First-principles data

Q: What does rigid-ion Morse (force field) give for ZnSiO₃ (C2/m, #12) (ε_[010] = +3%, uniaxial) (remark: doubtful: it relaxed to a cell whose proportions differ from the given one's by over 8%; without LO-TO splitting)?
A: The highest phonon wavenumber at q = 0 (without LO–TO splitting) is 947 cm⁻¹.

Task: estimate the MACE-MPA-0 (machine-learned potential) result for La2Y2Al2O9 (P3m1).
Answer: cell volume per atom 13.2 Å³ per atom

Q: What does LDA give for a two-dimensional crystal of MoReS₄?
A: The softest optical mode frequency at q = 0 (negative if unstable) is 118.5 cm⁻¹.

Q: What does r2SCAN+rVV10 give for HfMg₂ (Fd-3m, #227)?
A: The N(E) within ~0.2 eV of EF is 1.443 states/eV per atom.

Q: What does MACE-MPA-0 (machine-learned potential) give for Pb2SnTiO6 (P4/mmm) (remark: without LO-TO splitting)?
A: The highest phonon wavenumber at q = 0 (without LO–TO splitting) is 725 cm⁻¹.

Task: estimate the LDA result for Sn₃ZnO₄ (P-1, #2).
Answer: enthalpy of formation -1.44 eV/atom

Q: What does PBEsol give for Fe₃CoS₂Se₂ (Pm, #6) (ε_[100] = -3%, uniaxial)?
A: The longest Co bond length in the first coordination shell is 2.535 Å and the avg. transverse strain εT is 0.850 %.

Task: estimate the GFN1-xTB (tight binding) result for InGa₇P₈ (P3m1, #156).
Answer: cell volume per atom 22.8 Å³ per atom

Q: What does PBE give for PbSi₂Ge₃ (C222, #21) (biaxially strained by -3% in the (010) plane)?
A: The longest Pb bond length in the first coordination shell is 2.667 Å and the out-of-plane strain normal to (010) is 2.348 %.

Task: estimate the PBEsol result for ZrTi₃Si₈ (Amm2, #38).
Answer: cell volume per atom 14.7 Å³ per atom

Q: What does PET-OMat-S (machine-learned potential) give for GeScSbSe4 (I-4m2)?
A: The cell volume per atom is 25.3 Å³ per atom.

Q: What does PET-MAD-S 1.6 (machine-learned potential) give for a two-dimensional crystal of HfSSe (-1% equibiaxial in-plane strain) (remark: without LO-TO splitting)?
A: The highest phonon wavenumber at q = 0 (without LO–TO splitting) is 309 cm⁻¹.

Task: estimate the LAK result for LiMnPO₄ (P-42₁m, #113) (remark: not the ground state).
Answer: calculated energy gap 3.19 eV

Experimentally, HfO2 (phase not stated) has a band gap of 6.0 eV (gate oxide).
Q: What does HSE06@PBE give for cubic HfO2 (Fm-3m)?
A: The calculated energy gap is 5.54 eV.

Q: What does PBE+U give for Eu₂ZnO₃ (C2/c, #15)?
A: The a-axis lattice constant is 5.762 Å, the b lattice parameter is 10.97 Å, the lattice constant c is 11.92 Å and the lattice parameter β (conventional cell) is 93.80 degrees.

Q: What does PBE give for NaCuHg (P-6m2, #187)?
A: The K0 is 28 GPa.